Calculated properties

| crystal | space group | case | method | remark | result |
|---|---|---|---|---|---|
| PbPoMnO6 | P312 | - | PBEsol+U | - | largest local spin magnetic moment μ_spin 2.972 μ_B |
| double perovskite Ca2FeSbO6 | - | - | BLYP | not the ground state | largest local spin magnetic moment μ_spin 3.919 μ_B |
| Sr2PtH4 | I4/mmm | Rh_{Pt}, 1 in 5 | r2SCAN | doubtful: differences from other cells or methods may come from unequal k-meshes, smearings or other settings | largest local spin magnetic moment μ_spin 0.610 μ_B |
| BaMnS2O8 | R-3 | Cl_{O} (3-fold site), 1 in 32 | r2SCAN | - | largest local spin magnetic moment μ_spin 4.456 μ_B |
| (010)-oriented cotunnite-type manganese(II) fluoride surface | Pnma | 10.5 Å film | PBEsol | not the ground state | largest local spin magnetic moment μ_spin 4.346 μ_B |
| (010)-oriented double perovskite Ca2CrSbO6 surface | - | 8.3 Å film | PBEsol | - | largest local spin magnetic moment μ_spin 1.742 μ_B |
| NpOI | P4/nmm | free-standing 2D crystal, 3 layers | rVV10 | - | largest local spin magnetic moment μ_spin 3.316 μ_B |
| Ni2PtF8 | - | (001) film, about 8 Å thick (on the ordered crystal's own axes), with Br for the outermost F | PBEsol | - | largest local spin magnetic moment μ_spin 1.658 μ_B |
| BeLa3CrS7 | P63 | - | PBEsol | not the ground state | largest local spin magnetic moment μ_spin 2.689 μ_B |
| In2CrAlO6 | R3 | - | r2SCAN | - | largest local spin magnetic moment μ_spin 2.567 μ_B |
| (110)-oriented FrRbMnF6 surface | F-43m | 9.4 Å film | r2SCAN | - | largest local spin magnetic moment μ_spin 2.569 μ_B |
| (10-11)-oriented Mn3Ga4 surface | R-3m | 3.5 Å film | HSE06 | - | largest local spin magnetic moment μ_spin 4.250 μ_B |
| (100)-oriented FeAlO4 surface | I41md | 9.3 Å film | r2SCAN | not the ground state | largest local spin magnetic moment μ_spin 2.822 μ_B |
| Mo2V2S3Te5 | P3m1 | - | HSE12 | - | largest local spin magnetic moment μ_spin 1.649 μ_B |
| (10-10)-oriented Fe6Co5Ni surface | P-3m1 | 10.3 Å film | r2SCAN | doubtful: the result may have an error that comes from the set-up or the analysis | largest local spin magnetic moment μ_spin 3.274 μ_B |
| (100)-oriented LaCoNiP2 surface | I-4m2 | 5.7 Å film | r2SCAN | doubtful | largest local spin magnetic moment μ_spin 0.370 μ_B |
| SnSi2N4 | Cc | neutral Sn vacancy, 28-atom cell | r2SCAN | doubtful | largest local spin magnetic moment μ_spin 0.606 μ_B |
| (11-20)-oriented TlCrOsO6 surface | P312 | 10.2 Å film | PBEsol | - | largest local spin magnetic moment μ_spin 1.678 μ_B |
| lead cobalt tungstate (Pb2CoWO6) | C2/m | - | r2SCAN+rVV10 | not the ground state | largest local spin magnetic moment μ_spin 2.663 μ_B |
| SrMnF6 | R-3m | - | PBEsol | - | largest local spin magnetic moment μ_spin 2.478 μ_B |
| (11-20)-oriented RbGeVCl6 surface | P312 | 13.0 Å film | PBEsol | - | largest local spin magnetic moment μ_spin 1.881 μ_B |
| (110)-oriented Mn2Fe3Pt2Ni3 surface | P4mm | 5.5 Å film | r2SCAN | not the ground state | largest local spin magnetic moment μ_spin 4.447 μ_B |
| (11-20)-oriented RbNiInCl6 surface | P312 | 6.3 Å film | PBEsol | - | largest local spin magnetic moment μ_spin 1.440 μ_B |
| Ba6Ni5O15 | R32 | - | r2SCAN+rVV10 | - | largest local spin magnetic moment μ_spin 1.646 μ_B |
| SrCuCl4 | I4/mcm | - | r2SCAN | - | largest local spin magnetic moment μ_spin 0.553 μ_B; median energy of optical transitions 8.923 eV |
| NdB3O6 | C2/c | - | r2SCAN | - | largest local spin magnetic moment μ_spin 2.911 μ_B |
| 3R-YCuO2 | - | Sb_{Cu}, 1 in 7 | r2SCAN | doubtful: the result may have an error that comes from the set-up or the analysis | largest local spin magnetic moment μ_spin 0.278 μ_B |
| VAu6Cu | Pmmm | - | r2SCAN | - | largest local spin magnetic moment μ_spin 2.795 μ_B |
| chromia (Cr2O3) | - | (010)-oriented film, about 8 Å thick, with V for the outermost Cr | HSE06 | - | largest local spin magnetic moment μ_spin 2.893 μ_B |
| NiNbO4 | I41md | - | PBEsol | - | largest local spin magnetic moment μ_spin 0.770 μ_B |
| potassium tetrabromoplatinate(II) (K2PtBr4) | P4/mmm | S_{Br}, 1 in 16 | HSE06 | doubtful: the result may have an error that comes from the set-up or the analysis | largest local spin magnetic moment μ_spin 0.415 μ_B |
| Ti4MnSe8 | R-3m | Sn substituting for Ti (site 2 of 2), 1 in 16 | LDA | - | largest local spin magnetic moment μ_spin 4.489 μ_B |